Relaxed structures from a DFT study of Si on Ga's site at the As core of the Frank partial of vacancy type in GaAs (F-43m)

They can include metastable forms and reference structures, such as a clean host or a free molecule. Learned potentials proposed many of the starting structures, and made any amorphous part.

The defect in the dipole's cell (As308Ga307Si, charge -1), relaxed in r2SCAN:
616
Lattice="21.3215 -21.2769 -1.8854 20.0624 21.2769 1.9412 0 0 16.0337" pbc="T T T"
Ga 26.297 -11.041 0.033
As 26.297 -8.581 0.035
Ga 28.542 -7.607 0.014
As 33.078 -7.451 0.033
Ga 7.866 -6.641 0.043
As 28.514 -5.199 0.026
Ga 24.011 -4.543 0.042
As 7.91 -4.175 0.033
Ga 30.56 -3.876 0.038
Ga 10.275 -3.622 -0.038
Ga 3.357 -2.962 0.028
As 24.096 -2.108 0.04
Ga 29.544 -1.695 0.042
Ga 26.362 -1.228 0.024
As 3.499 -0.477 0.039
As 37.711 -0.351 0.048
As 19.109 -18.342 0.088
Ga 21.499 -17.581 0.09
As 21.588 -15.118 0.071
Ga 23.948 -14.343 0.062
Ga 16.95 -14.102 0.076
As 23.976 -11.877 0.051
As 17.006 -11.637 0.069
Ga 19.352 -10.949 0.064
Ga 12.432 -10.409 0.075
As 19.383 -8.498 0.061
As 12.448 -7.956 0.086
Ga 21.706 -7.756 0.053
Ga 14.816 -7.395 0.056
Ga 35.276 -6.253 0.054
As 21.71 -5.309 0.053
As 14.847 -4.964 0.057
Ga 17.19 -4.329 0.066
As 35.284 -3.729 0.05
Ga 37.641 -2.847 0.056
As 17.24 -1.909 0.089
Ga 19.554 -1.176 0.067
Ga 12.68 -0.619 0.093
As 12.578 1.721 0.866
Ga 9.478 7.579 1.82
As 7.376 6.177 1.936
As 14.085 7.67 1.93
As 9.542 10.037 1.881
Ga 11.693 11.335 1.912
Ga 27.474 -14.298 2.035
As 27.488 -11.792 2.04
Ga 29.695 -10.614 2.021
As 29.768 -8.153 2.034
Ga 25.157 -7.765 2.042
Ga 31.896 -6.779 2.042
As 25.154 -5.313 2.044
Ga 27.413 -4.38 2.03
As 31.897 -4.27 2.04
As 4.498 -3.849 2.032
Ga 6.885 -3.184 2.049
Ga 34.057 -2.927 2.048
As 27.725 -1.949 2.033
Ga 22.989 -1.249 2.049
As 7.152 -0.687 2.038
As 34.07 -0.297 2.04
Ga 4.814 0.305 2.024
Ga 38.954 0.455 2.049
Ga 31.879 0.997 2.031
As 22.985 1.179 2.046
Ga 25.295 1.951 2.034
As 4.993 2.808 1.997
As 32.158 3.479 2.022
Ga 7.412 3.599 1.989
Ga 34.544 4.033 2.023
As 25.298 4.358 2.026
As 18.515 4.526 2.037
Ga 27.645 4.923 2.022
Ga 20.81 5.305 2.022
As 34.655 6.519 2.012
As 27.725 7.356 2.006
As 20.844 7.743 1.999
Ga 30.104 7.858 2.008
Ga 23.16 8.479 2
Ga 16.329 8.595 1.976
As 30.127 10.312 1.999
As 23.188 10.921 1.985
As 16.309 11.035 1.952
Ga 25.529 11.6 1.99
Ga 18.613 11.87 1.969
As 25.564 14.046 1.978
As 18.64 14.326 1.956
Ga 20.98 15.104 1.967
As 21.048 17.562 1.957
As 22.688 -18.41 2.095
Ga 17.943 -17.49 2.093
As 25.129 -15.155 2.065
As 18.067 -15.011 2.08
Ga 20.43 -14.278 2.077
As 20.485 -11.813 2.068
As 13.55 -11.339 2.069
Ga 22.823 -11.047 2.057
Ga 15.903 -10.718 2.072
As 22.846 -8.587 2.055
As 15.925 -8.269 2.072
As 8.96 -7.578 2.051
Ga 18.271 -7.622 2.067
Ga 11.309 -6.972 2.059
As 18.294 -5.184 2.07
As 11.324 -4.493 2.061
Ga 20.608 -4.454 2.06
Ga 13.732 -4.125 2.064
As 20.683 -2.016 2.062
As 13.701 -1.732 2.069
Ga 16.069 -1.064 2.072
As 16.24 1.336 2.073
Ga 18.513 2.095 2.057
Ga 13.947 5.278 2.122
As 11.545 4.768 2.513
As 12.732 1.493 3.366
As 10.849 6.894 3.699
Ga 12.89 8.289 3.923
As 12.896 10.723 3.929
As 15.151 14.257 3.946
As 17.505 17.602 3.948
As 19.968 20.875 3.945
Ga 26.288 -11.043 4.044
As 26.291 -8.581 4.048
As 12.45 -7.942 4.042
Ga 28.522 -7.578 4.032
As 33.08 -7.455 4.048
As 28.503 -5.18 4.04
Ga 30.561 -3.877 4.042
Ga 3.353 -2.964 4.027
Ga 29.543 -1.695 4.021
Ga 26.364 -1.234 4.048
As 3.493 -0.481 3.998
Ga 1.161 0.394 3.993
As 30.539 0.502 4.04
Ga 35.363 0.521 4.036
As 26.395 1.148 4.049
Ga 21.852 2.02 4.049
Ga 15.025 2.122 4.014
As 8.558 2.604 4.035
As 35.621 3.051 4.031
Ga 3.765 3.643 3.983
As 28.734 4.114 4.046
As 21.9 4.454 4.035
Ga 31.123 4.478 4.039
Ga 24.211 5.191 4.042
Ga 17.417 5.352 4.047
As 31.212 6.934 4.018
Ga 33.576 7.479 4.019
As 24.27 7.62 4.004
As 17.434 7.785 3.995
Ga 26.611 8.272 3.989
Ga 19.73 8.589 4.003
As 26.643 10.704 3.987
As 19.748 11.036 3.98
Ga 29.018 11.243 3.998
Ga 15.132 11.78 3.957
Ga 22.074 11.794 3.986
As 22.119 14.248 3.975
Ga 24.472 14.96 3.984
Ga 17.468 15.133 3.958
Ga 19.873 18.399 3.956
As 19.113 -18.343 4.1
Ga 21.504 -17.586 4.102
As 21.589 -15.121 4.083
Ga 23.949 -14.349 4.074
Ga 16.948 -14.107 4.081
As 23.971 -11.881 4.063
As 17.006 -11.642 4.074
Ga 19.352 -10.949 4.072
Ga 12.438 -10.395 4.058
As 19.383 -8.498 4.07
Ga 21.707 -7.756 4.06
Ga 14.815 -7.374 4.083
Ga 7.866 -6.653 4.06
Ga 35.278 -6.253 4.059
As 21.712 -5.31 4.062
As 14.837 -4.938 4.092
Ga 24.013 -4.543 4.051
Ga 17.184 -4.318 4.072
As 7.904 -4.19 4.063
As 35.284 -3.729 4.051
Ga 37.641 -2.846 4.063
As 24.095 -2.108 4.055
As 17.235 -1.895 4.06
Ga 19.55 -1.164 4.054
Ga 12.689 -0.798 4.12
As 37.712 -0.35 4.052
Ga 8.237 0.098 4.142
As 19.551 1.268 4.089
As 15.155 4.516 4.072
Ga 10.27 -3.658 4.166
Ga 11.03 3.105 4.23
As 10.34 -1.242 4.806
Ga 28.613 1.823 4.801
Ga 9.557 7.351 5.81
As 9.604 9.899 5.846
As 7.355 6.143 5.907
Ga 11.687 11.328 5.93
As 27.497 -11.806 6.04
Ga 29.722 -10.657 5.968
As 29.778 -8.179 6.013
Ga 31.897 -6.779 6.048
Ga 27.414 -4.374 6.048
As 31.895 -4.265 6.05
As 4.468 -3.859 6.039
As 27.746 -1.945 6.047
As 34.13 -0.33 6.049
Ga 4.666 0.327 6.023
Ga 31.938 0.875 6.04
Ga 25.217 1.912 6.041
As 4.956 2.811 5.992
As 32.156 3.413 6.03
Ga 7.377 3.594 6.011
Ga 34.529 4.024 6.034
As 25.331 4.342 6.03
Ga 27.665 5.058 6.026
Ga 20.798 5.293 6.045
As 34.652 6.511 6.025
As 13.996 7.536 5.951
As 27.71 7.455 6.014
As 20.854 7.735 6.002
Ga 30.107 7.881 6.016
Ga 16.245 8.526 5.991
Ga 23.166 8.479 6.006
As 30.134 10.332 6.007
As 23.189 10.919 5.992
As 16.285 10.988 5.968
Ga 25.534 11.581 5.998
Ga 18.591 11.848 5.98
As 25.565 14.031 5.99
As 18.629 14.31 5.966
Ga 20.97 15.096 5.974
As 21.042 17.557 5.962
As 22.697 -18.409 6.112
Ga 17.941 -17.489 6.1
As 25.143 -15.155 6.078
As 18.065 -15.009 6.088
Ga 20.427 -14.277 6.085
Ga 27.503 -14.317 6.051
As 20.484 -11.812 6.076
As 13.54 -11.318 6.075
Ga 22.821 -11.045 6.067
Ga 15.902 -10.731 6.078
As 22.846 -8.585 6.064
As 15.927 -8.287 6.075
Ga 25.156 -7.761 6.052
As 8.975 -7.585 6.065
Ga 18.268 -7.622 6.074
Ga 11.359 -7.097 6.074
As 25.155 -5.309 6.054
As 18.287 -5.184 6.076
As 11.408 -4.672 6.079
Ga 20.602 -4.458 6.065
Ga 13.74 -4.011 6.096
Ga 6.835 -3.179 6.054
Ga 34.073 -2.945 6.056
As 20.651 -2.021 6.067
As 13.844 -1.565 6.132
Ga 22.963 -1.257 6.056
Ga 16.191 -1.028 6.083
As 6.915 -0.659 6.072
Ga 38.962 0.453 6.059
As 22.935 1.171 6.052
As 16.04 1.376 6.125
Ga 18.374 2.113 6.078
As 18.496 4.539 6.072
Ga 13.877 5.087 6.074
As 12.108 3.433 6.367
As 10.363 -1.191 7.337
Ga 28.613 1.826 7.274
As 10.71 6.884 7.859
Ga 12.813 8.229 7.937
As 12.883 10.685 7.939
Ga 26.297 -11.042 8.048
Ga 28.543 -7.607 8.03
As 28.515 -5.199 8.043
Ga 10.275 -3.618 7.978
Ga 3.357 -2.961 8.045
Ga 26.361 -1.227 8.039
Ga 8.293 0.203 7.967
Ga 1.164 0.395 8.034
As 30.537 0.503 8.039
As 26.395 1.155 8.034
As 8.589 2.806 8.026
As 35.621 3.049 8.037
Ga 3.781 3.643 8.004
As 28.733 4.121 8.012
As 21.908 4.452 8.047
Ga 31.124 4.479 8.017
Ga 24.216 5.189 8.02
As 31.212 6.936 8.018
Ga 33.573 7.494 8.023
As 24.267 7.619 8.016
As 17.445 7.784 7.989
Ga 26.609 8.269 8.035
Ga 19.738 8.586 7.996
As 26.64 10.7 8.013
As 19.749 11.032 7.984
Ga 29.013 11.24 8.013
Ga 15.11 11.777 7.959
Ga 22.074 11.79 7.992
As 22.112 14.243 7.981
As 15.147 14.259 7.955
Ga 24.461 14.952 7.987
Ga 17.466 15.137 7.966
As 17.508 17.606 7.957
Ga 19.88 18.404 7.966
As 19.994 20.88 7.956
As 19.109 -18.342 8.106
Ga 21.498 -17.581 8.108
As 21.588 -15.118 8.088
Ga 23.948 -14.343 8.079
Ga 16.951 -14.102 8.092
As 23.977 -11.878 8.067
As 17.006 -11.637 8.086
Ga 19.352 -10.948 8.08
Ga 12.433 -10.408 8.092
As 26.297 -8.582 8.051
As 19.382 -8.497 8.077
As 12.449 -7.955 8.102
Ga 21.706 -7.755 8.068
As 33.078 -7.454 8.057
Ga 14.816 -7.391 8.073
Ga 7.867 -6.641 8.06
Ga 35.275 -6.254 8.073
As 21.709 -5.308 8.068
As 14.845 -4.959 8.072
Ga 24.01 -4.542 8.058
Ga 17.186 -4.318 8.084
As 7.911 -4.174 8.05
Ga 30.56 -3.875 8.054
As 35.284 -3.729 8.068
Ga 37.64 -2.848 8.073
As 24.095 -2.107 8.055
As 17.231 -1.895 8.108
Ga 29.543 -1.695 8.056
Ga 19.548 -1.169 8.085
Ga 12.681 -0.598 8.1
As 3.498 -0.477 8.058
As 37.711 -0.351 8.065
Ga 35.363 0.52 8.061
As 19.555 1.263 8.054
Ga 21.854 2.018 8.058
Ga 10.67 4.377 8.1
As 15.099 4.524 8.13
Ga 17.372 5.355 8.082
Ga 14.936 2.12 8.228
As 12.581 1.74 8.871
Ga 9.482 7.57 9.825
As 14.086 7.664 9.94
As 9.543 10.03 9.898
Ga 11.692 11.332 9.941
Ga 29.692 -10.616 10.034
Ga 27.413 -4.38 10.045
As 4.502 -3.845 10.049
As 27.725 -1.948 10.048
Ga 4.814 0.306 10.043
Ga 31.879 0.997 10.048
As 4.984 2.808 10.023
As 32.158 3.479 10.037
Ga 7.398 3.603 10.026
Ga 34.544 4.033 10.039
As 25.298 4.358 10.04
Ga 27.645 4.923 10.037
As 7.373 6.177 9.955
As 34.655 6.519 10.028
As 27.725 7.356 10.023
As 20.843 7.743 10.013
Ga 30.105 7.858 10.025
Ga 23.159 8.479 10.016
Ga 16.328 8.593 9.981
As 30.128 10.312 10.015
As 23.188 10.921 10.001
As 16.308 11.033 9.967
Ga 25.529 11.601 10.006
Ga 18.613 11.87 9.983
As 25.564 14.047 9.995
As 18.639 14.325 9.973
Ga 20.98 15.104 9.984
As 21.048 17.562 9.975
As 22.686 -18.41 10.115
Ga 17.942 -17.49 10.109
As 25.128 -15.155 10.084
As 18.067 -15.011 10.097
Ga 20.43 -14.278 10.094
Ga 27.472 -14.297 10.053
As 20.485 -11.813 10.084
As 27.486 -11.791 10.057
As 13.55 -11.338 10.086
Ga 22.823 -11.047 10.073
Ga 15.903 -10.718 10.089
As 22.846 -8.587 10.07
As 15.925 -8.267 10.088
As 29.768 -8.155 10.05
Ga 25.157 -7.766 10.058
As 8.961 -7.578 10.067
Ga 18.271 -7.621 10.081
Ga 11.31 -6.971 10.075
Ga 31.893 -6.776 10.061
As 25.153 -5.313 10.059
As 18.293 -5.183 10.084
As 11.325 -4.492 10.076
Ga 20.608 -4.454 10.075
As 31.896 -4.267 10.057
Ga 13.731 -4.117 10.079
Ga 6.889 -3.178 10.064
Ga 34.056 -2.926 10.065
As 20.682 -2.016 10.077
As 13.696 -1.722 10.083
Ga 22.988 -1.248 10.064
Ga 16.066 -1.059 10.103
As 7.16 -0.676 10.056
As 34.07 -0.297 10.057
Ga 38.953 0.455 10.066
As 22.984 1.179 10.061
As 16.236 1.341 10.12
Ga 25.294 1.951 10.05
Ga 18.51 2.095 10.082
As 18.512 4.527 10.072
Ga 13.947 5.273 10.143
Ga 20.808 5.306 10.052
As 11.545 4.761 10.503
As 12.733 1.481 11.396
As 10.837 6.875 11.713
Ga 12.876 8.262 11.92
Ga 28.521 -7.579 12.046
Ga 3.353 -2.965 12.045
Ga 29.542 -1.694 12.037
As 3.493 -0.482 12.016
Ga 1.16 0.394 12.01
As 35.62 3.051 12.048
Ga 3.761 3.642 12.008
As 31.212 6.935 12.035
Ga 33.577 7.48 12.035
As 24.271 7.62 12.02
As 17.436 7.791 12.006
Ga 26.612 8.272 12.006
Ga 19.737 8.591 12.018
As 12.899 10.701 11.958
As 26.644 10.705 12.004
As 19.749 11.037 11.995
Ga 29.019 11.243 12.014
Ga 15.131 11.773 11.971
Ga 22.076 11.796 12.003
As 22.12 14.25 11.991
As 15.151 14.252 11.964
Ga 24.474 14.962 12.001
Ga 17.468 15.13 11.975
As 17.504 17.6 11.966
Ga 19.873 18.398 11.973
As 19.967 20.874 11.962
As 19.112 -18.343 12.117
Ga 21.502 -17.586 12.12
As 21.588 -15.121 12.101
Ga 23.948 -14.348 12.091
Ga 16.948 -14.107 12.098
As 23.97 -11.88 12.08
As 17.005 -11.642 12.09
Ga 26.286 -11.042 12.061
Ga 19.352 -10.95 12.088
Ga 12.439 -10.395 12.075
As 26.289 -8.58 12.064
As 19.383 -8.499 12.084
As 12.45 -7.943 12.058
Ga 21.707 -7.757 12.076
As 33.079 -7.456 12.064
Ga 14.814 -7.373 12.098
Ga 7.867 -6.654 12.075
Ga 35.278 -6.254 12.075
As 21.712 -5.311 12.077
As 28.502 -5.18 12.056
As 14.837 -4.937 12.106
Ga 24.014 -4.544 12.066
Ga 17.186 -4.325 12.09
As 7.904 -4.191 12.078
Ga 30.558 -3.875 12.058
As 35.284 -3.729 12.067
Ga 37.64 -2.847 12.08
As 24.097 -2.11 12.07
As 17.239 -1.904 12.079
Ga 19.553 -1.169 12.072
Ga 26.365 -1.234 12.064
Ga 12.688 -0.808 12.145
As 37.711 -0.35 12.069
As 30.539 0.502 12.057
Ga 35.363 0.521 12.053
As 26.396 1.148 12.064
As 19.557 1.263 12.107
Ga 21.858 2.017 12.067
Ga 15.005 2.105 12.068
As 8.582 2.613 12.067
As 28.735 4.115 12.061
As 15.136 4.524 12.15
As 21.912 4.451 12.054
Ga 31.124 4.478 12.055
Ga 24.22 5.191 12.06
Ga 17.428 5.364 12.086
Ga 10.271 -3.663 12.181
Ga 8.249 0.103 12.165
Ga 11.065 3.121 12.231
As 10.341 -1.251 12.827
Ga 28.613 1.824 12.817
Ga 9.549 7.357 13.826
As 7.353 6.145 13.925
As 9.6 9.902 13.863
Ga 11.682 11.328 13.946
Ga 29.718 -10.655 13.985
As 29.777 -8.177 14.028
Ga 4.67 0.326 14.039
As 4.964 2.811 14.011
As 32.155 3.413 14.047
Ga 7.387 3.6 14.036
As 25.339 4.34 14.047
Ga 27.67 5.058 14.043
As 34.652 6.511 14.042
As 14.002 7.512 13.975
As 27.711 7.455 14.03
As 20.857 7.735 14.019
Ga 30.108 7.881 14.032
Ga 16.275 8.526 14.011
Ga 23.171 8.48 14.023
As 30.134 10.332 14.024
As 23.19 10.919 14.008
As 16.282 10.986 13.985
Ga 25.535 11.581 14.014
Ga 18.594 11.846 13.997
As 25.566 14.031 14.007
As 18.628 14.308 13.983
Ga 20.97 15.095 13.991
As 21.042 17.556 13.979
As 22.698 -18.408 14.128
Ga 17.94 -17.488 14.117
As 25.144 -15.155 14.095
As 18.065 -15.009 14.105
Ga 20.427 -14.277 14.101
Ga 27.502 -14.314 14.07
As 20.483 -11.812 14.093
As 27.495 -11.804 14.057
As 13.54 -11.318 14.092
Ga 22.821 -11.045 14.084
Ga 15.901 -10.732 14.094
As 22.845 -8.585 14.081
As 15.927 -8.288 14.09
Ga 25.155 -7.761 14.07
As 8.975 -7.585 14.081
Ga 18.27 -7.627 14.09
Ga 11.359 -7.1 14.09
Ga 31.894 -6.775 14.061
As 25.155 -5.309 14.071
As 18.29 -5.191 14.092
As 11.408 -4.676 14.096
Ga 20.604 -4.462 14.082
Ga 27.414 -4.374 14.065
As 31.892 -4.261 14.065
Ga 13.741 -4.018 14.114
As 4.469 -3.86 14.056
Ga 6.836 -3.181 14.068
Ga 34.072 -2.945 14.072
As 20.656 -2.026 14.083
As 27.746 -1.946 14.064
Ga 22.967 -1.26 14.072
Ga 16.194 -1.046 14.102
As 6.917 -0.663 14.085
As 34.131 -0.329 14.066
Ga 38.962 0.453 14.076
Ga 31.938 0.875 14.057
As 22.942 1.168 14.068
As 16.054 1.361 14.149
Ga 25.223 1.912 14.057
Ga 18.387 2.103 14.097
Ga 34.529 4.024 14.051
As 18.515 4.531 14.088
Si 13.934 5.12 14.099
Ga 20.816 5.294 14.061
As 13.846 -1.574 14.154
As 12.182 3.562 14.361
Ga 28.614 1.826 15.291
As 10.362 -1.197 15.358
As 10.702 6.909 15.881
As 12.891 10.68 15.944
Ga 8.29 0.203 15.985
Ga 1.165 0.395 16.05
As 8.632 2.81 16.028
Ga 3.783 3.642 16.018
As 28.734 4.121 16.03
Ga 31.125 4.479 16.035
Ga 24.226 5.189 16.036
As 31.212 6.936 16.035
Ga 33.573 7.494 16.04
As 24.269 7.619 16.033
As 17.452 7.791 16.014
Ga 12.805 8.226 15.974
Ga 19.75 8.589 16.015
As 26.64 10.7 16.03
As 19.751 11.034 16.002
Ga 29.013 11.24 16.029
Ga 15.113 11.78 15.979
Ga 22.076 11.791 16.009
As 22.112 14.243 15.998
As 15.149 14.261 15.97
Ga 24.462 14.952 16.004
Ga 17.467 15.138 15.983
As 17.509 17.607 15.973
Ga 19.88 18.404 15.983
As 19.994 20.88 15.973
As 30.538 0.503 16.056
Ga 35.363 0.52 16.078
As 26.397 1.154 16.052
As 19.565 1.257 16.07
Ga 21.863 2.015 16.073
As 35.62 3.049 16.055
Ga 10.683 4.422 16.146
As 21.92 4.449 16.061
As 15.089 4.537 16.089
Ga 17.392 5.367 16.078
Ga 26.61 8.269 16.051
Ga 14.916 2.103 16.222
